{"compound": "K2PtC2", "space_group": "P-3m1", "system": "(11-20) surface, 7.6 Å film", "method": "PBEsol", "EA [eV]": 2.36}
{"compound": "lithium chloride", "system": "(10-10)-oriented film, about 14 Å thick, with Br for the outermost Cl", "method": "PBEsol", "EA [eV]": 2.11}
{"compound": "zincblende Si0.5Ge0.5 (110)", "system": "3.9 Å film, hydrogen-capped", "method": "rSCAN", "EA [eV]": 2.77}
{"compound": "Zn2SSe", "space_group": "P3m1", "system": "(11-20) surface, 7.9 Å film", "method": "RPBE", "EA [eV]": 3.52}
{"compound": "tetragonal germanium (001)", "space_group": "No. 96", "system": "5.3 Å film, hydrogen-capped", "method": "PBEsol", "EA [eV]": 3.38}
{"compound": "monoclinic Cs6InAs3 (010)", "space_group": "No. 11", "system": "12.9 Å film", "method": "r²SCAN", "EA [eV]": 1.30}
{"compound": "ZrPt3Se8", "system": "sheet", "method": "HSE06@PBE", "EA [eV]": 4.56}
{"compound": "cubic Cs2MoTlF6 (110)", "space_group": "No. 225", "system": "13.5 Å film", "method": "r²SCAN", "EA [eV]": 1.79}
{"compound": "pyrite-type platinum diphosphide (001)", "space_group": "No. 205", "system": "11.4 Å film", "method": "PBEsol", "EA [eV]": 5.20}
{"compound": "monoclinic MoTeSe", "space_group": "No. 12", "system": "2D sheet, 1 layer", "method": "LDA", "EA [eV]": 3.77}
{"compound": "cubic indium nitride (110)", "system": "7.1 Å film", "experiment": "InN (P63mc): electron affinity 5.8 eV (approximate value)", "method": "HSE06", "EA [eV]": 4.53}
{"compound": "tetragonal Al3PAs2 (100)", "space_group": "No. 119", "system": "5.9 Å film", "method": "r²SCAN", "EA [eV]": 5.12}
{"compound": "B1 zinc oxide (001)", "system": "8.5 Å film", "experiment": "ZnO (wurtzite, P63mc): electron affinity 4.35 eV", "method": "PBEsol+D3(BJ)", "EA [eV]": 3.77}
{"compound": "HfO2", "space_group": "P42/nmc", "system": "(100) surface, 14.2 Å film", "experiment": "HfO2 (phase not stated): electron affinity 2.5 eV", "method": "PBEsol", "EA [eV]": 1.95}
{"compound": "CdZnO2", "space_group": "P3m1", "system": "(11-20) surface, 8.4 Å film", "method": "PBEsol", "EA [eV]": 5.01}
{"compound": "MgZn3O4", "space_group": "P3m1", "system": "(11-20) surface, 6.5 Å film", "method": "PBEsol", "EA [eV]": 4.12}
{"compound": "orthorhombic Cs2PtH3F3 (110)", "space_group": "No. 42", "system": "6.2 Å film", "method": "HSE06", "EA [eV]": 2.18}
{"compound": "Na2ThF6", "space_group": "P-62m", "system": "(10-10) surface, 20.7 Å film", "method": "r²SCAN", "EA [eV]": 1.09}
{"compound": "orthorhombic ordered In0.5Ga0.5As (100)", "space_group": "No. 31", "system": "4.1 Å film", "method": "PBEsol", "EA [eV]": 3.69}
{"compound": "hexagonal yttria (0001)", "space_group": "No. 164", "system": "17.7 Å film", "experiment": "Y2O3 (Ia-3): electron affinity 1.84 eV", "method": "PBE", "EA [eV]": 2.14}
{"compound": "A-type scandia (0001)", "system": "16.7 Å film", "method": "PBE", "EA [eV]": 3.18}
{"compound": "rhombohedral Sn2CGe (11-20)", "space_group": "No. 160", "system": "3.9 Å film", "method": "PBEsol", "EA [eV]": 4.09}
{"compound": "Ga2AlAs3", "space_group": "Imm2", "system": "(010) surface, 12.2 Å film", "method": "HSE06@PBE", "EA [eV]": 3.85}
{"compound": "rhombohedral WSiC2 (11-20)", "space_group": "No. 160", "system": "6.2 Å film", "method": "PBE", "EA [eV]": 4.59}